r²SCAN run on Zr2CoRu5B2 (P4/mbm) finished: net spin moment = 0.31 μ_B/atom
PBE0 run on SrHg3F8 (Pm-3m, #221) finished: formation energy from the elements = -2.15 eV per atom
r²SCAN run on Mn6Pt7Ga2 (I4mm, #107) finished: theoretical density = 13.24 g/cm3, decomposition energy ΔEd (compound minus competing phases) = 59 meV per atom, cohesive energy per atom = 5.00 eV per atom, total DOS at the Fermi energy = 0.19 per eV per atom
r2SCAN+U+rVV10 run on kieserite-type CoSO4·H2O finished: site magnetic moment (max.) = 2.63 μ_B, spontaneous magnetization = 0.00 T, energy of the lowest non-ferromagnetic order relative to the ferromagnetic state = -6 meV per magnetic atom
HSE run on NaLiBa2F6 (P21/c, #14) finished: computed minimum direct band gap = 9.02 eV
r2SCAN+rVV10 run on Ca6Rh (R-3, #148) finished: net spin moment = 0.00 μ_B/atom
GGA-PBE run on Rb2HfZr3O9 (R3m), compare: mixture finished: V_atom (PBE) = 15.75 Å3/atom, energy of formation calculated with the PBE functional = -3.020 eV per atom
r2SCAN+rVV10 run on CrO(SO4) (P-1, #2) (remark: the magnetic order is undecided) finished: site magnetic moment (max.) = 1.98 μ_B, spontaneous magnetization = 0.30 T, energy of the lowest non-ferromagnetic order relative to the ferromagnetic state = 0.0 meV per magnetic atom
r²SCAN run on RbHgF4 (Cmmm) finished: site magnetic moment (max.) = 0.30 μ_B, spontaneous magnetization = 0.00 T, energy of the lowest non-ferromagnetic order relative to the ferromagnetic state = -41 meV per magnetic atom
GGA-PBE run on Lu7Ni2 (C2/c, #15) finished: formation energy from the elements = -0.22 eV per atom
GGA-PBE run on Ce2MoTcSi2 (P-4m2) finished: net spin moment = 0.06 μ_B/atom
GGA-PBE run on cristobalite-type BPO4 finished: computed energy band gap = 7.26 eV
GGA-PBE run on Ti5Nb4Ga (P4/mmm, #123) finished: formation energy from the elements = -0.05 eV per atom
r2SCAN+U run on CeCu3Ir4O12 (Im-3, #204) finished: V/N = 10.6 Å3/atom
HSE06+D3 run on BeCN2 (R3m, #160) finished: computed energy band gap = 4.27 eV
r²SCAN run on KLaSe2 (P4/mmm, #123), ISPIN = 1 finished: formation energy from the elements = -1.88 eV per atom